Calculated properties

Q: What does OFR2 give for Zr6RuCd2 (No. 189)?
A: The volume is 21.2 Å³/atom.

Task: estimate the HSE06+D3 result for SiSSe (No. 14) (+2% uniaxial strain along [001]).
Answer: longest distance from S to its first shell of neighbours 2.134 Å and mean transverse strain -0.418 %

Q: What does PBEsol+D3(BJ) give for Rb3KNa2Li2Te4 (No. 42) (remark: doubtful: it includes the strain energy of another functional's geometry)?
A: The energy of formation is -1.10 eV/atom.

Task: estimate the DFT (r2SCAN) result for TiCo7 (P-6m2) (-1.5% biaxial strain in the (0001) plane) (remark: doubtful).
Answer: net moment 1.22 μB/atom

Task: estimate the r²SCANh result for Mg3STe2 (No. 44).
Answer: calculated band gap 3.07 eV

Q: What does MACE-MPA-0 (machine-learned potential) give for SrV2MoO8 (No. 12) (-2.25% biaxial strain in the (010) plane)?
A: The volume is 15.5 Å³/atom.

Task: estimate the QSGW result for LaAlP2O6 (No. 166) (at 5 GPa) (remark: doubtful: the k-points may have missed a band edge, or a crossing of bands).
Answer: calculated smallest direct gap 6.359 eV

Task: estimate the hybrid DFT (HSE06) result for Ba2HgSbBi (No. 36) (+1.5% biaxial strain in the (001) plane).
Answer: calculated smallest direct gap 0.262 eV